{"formula": "Ta/Ga2AsP(001)", "xc": "r2SCAN meta-GGA", "interface energy [J/m²]": 0.29}
{"formula": "MgCd4S5", "sg": "R3m", "case": "Mn on Mg's site, in the growth that favours it most", "xc": "r2SCAN+rVV10 with HSE06 band edges", "formation energy with Fermi level in mid gap [eV]": 0.01}
{"formula": "Sn2PdIrLa", "sg": "P4/nmm", "case": "193Ir nuclear gamma resonance (NGR) spectrum", "xc": "r2SCAN meta-GGA", "quadrupole splitting (Ir) [mm/s]": 0.04, "field gradient Vzz (Ir) [×10²¹ V/m²]": 0.24, "field gradient's asymmetry (Ir)": 0.00}
{"formula": "Nb2O13Se4", "sg": "Pc", "case": "substitutional Hf impurity at the Nb site, Wyckoff site 2a, (x, y, z) = (0.35, 0.49, 0.89), atomic chemical potentials minimizing the defect formation energy", "xc": "r2SCAN with HSE06 band edges", "formation energy with Fermi level in mid gap [eV]": 0.70}
{"formula": "PdTa2S6", "sg": "C2/m", "case": "holes in the valence band", "xc": "r2SCAN + SOC", "remark": "The undoped crystal's own electrons and holes change the coefficient by 10 μV/K or more up to 10²⁰ per cm³ at 300 K, up to 10²⁰ at 600 K and up to 10²⁰ at 900 K, and the second set's often at heavier doping and lower temperature too. Those values, of which some even have their sign reversed, hang on the overlap, and on giving electrons and holes the same relaxation time. r2SCAN can close a real gap. HSE06 gives these bands a gap of 0.32 eV", "Seebeck coefficient at 600 K (doping 1e+19 per cm³) [μV/K]": -5}
{"formula": "ordered AlAs0.5P0.5", "sg": "I-42d", "xc": "r2SCAN meta-GGA", "remark": "signs depend on the cell's orientation", "ions' part of the Pockels coefficient (r41) [pm/V]": -0.51, "ions' part of the Pockels coefficient (r63) [pm/V]": -0.52}
{"formula": "Al2FeMn", "sg": "Pmm2", "xc": "r2SCAN + SOC", "orbital moments (spins along a, Mn) [μB]": 0.019, "orbital moments (spins along a, Fe) [μB]": 0.054, "orbital moments (spins along b, Mn) [μB]": 0.016, "orbital moments (spins along b, Fe) [μB]": 0.053}
{"formula": "8H-silicon carbide", "xc": "r2SCAN meta-GGA", "refractive indices for light polarised (across c)": 2.562, "refractive indices for light polarised (along c)": 2.593, "observed": "SiC (hexagonal moissanite, P63mc): refractive index 2.648 (single crystal, at 589 nm, in the basal plane); SiC (phase not stated): refractive index 2.6911 (at 589 nm, along c, uniaxial polytype, not named)"}
{"formula": "NiBa3O4", "sg": "R-3", "xc": "r2SCAN+U", "nearest neighbours (Ni–O) [Å]": 1.85, "nearest neighbours (Ba–O) [Å]": 2.74}
{"formula": "MnHgTlCl5", "sg": "C2/c", "xc": "r2SCAN+U+rVV10", "field gradient Vzz (Hg) [×10²¹ V/m²]": -21.5, "field gradient's asymmetry (Hg)": 0.17, "quadrupole coupling size (Hg) [MHz]": 201, "highest NQR line (Hg) [MHz]": 101}
{"formula": "Pt2MgCa8", "sg": "C2/m", "xc": "r2SCAN meta-GGA", "field gradient Vzz (Pt) [×10²¹ V/m²]": -4.69, "field gradient's asymmetry (Pt)": 0.21}
{"formula": "MnZn2AgSe4", "sg": "I-42m", "xc": "r2SCAN + SOC", "orbital moments (spins along c, Mn) [μB]": 0.019, "orbital moments (spins along c, Se) [μB]": 0.011, "orbital moments (spins along a, Mn) [μB]": 0.023, "orbital moments (spins along a, Se) [μB]": 0.011}
{"formula": "Ca5Al2Sn", "sg": "I4/mcm", "xc": "r2SCAN meta-GGA", "resistivity times mean free path along worst axis [×10⁻¹⁶ Ω m²]": 89.2}
{"formula": "Sn4PtIrBa2", "sg": "Amm2", "case": "193Ir nuclear gamma resonance (NGR) spectrum", "xc": "r2SCAN meta-GGA", "quadrupole splitting (Ir) [mm/s]": -1.80, "field gradient Vzz (Ir) [×10²¹ V/m²]": -10.5, "field gradient's asymmetry (Ir)": 0.84}
{"formula": "Ba2NiRhZn6", "sg": "R-3m", "xc": "r2SCAN meta-GGA", "lowest plasmon [eV]": 10.63, "width of hyperbolic range [eV]": 0.00}
{"formula": "Pt2Pd3Rh2", "sg": "P-1", "xc": "r2SCAN + SOC", "orbital moments (spins along [1 0.06 0.45], Rh) [μB]": 0.079, "orbital moments (spins along [1 0.06 0.45], Pt) [μB]": 0.136, "orbital moments (spins along [0.32 1 −0.38], Rh) [μB]": 0.086, "orbital moments (spins along [0.32 1 −0.38], Pt) [μB]": 0.145}